According to HSE06 + spin-orbit coupling, electrons in W3MoTe6Se2 [P3m1] has a Seebeck coefficient at 600 K (doping 1e+18 per cm³) of -144 μV/K, a Seebeck coefficient at 600 K (doping 1e+19 per cm³) of -263 μV/K and a Seebeck coefficient at 600 K (doping 1e+20 per cm³) of -102 μV/K.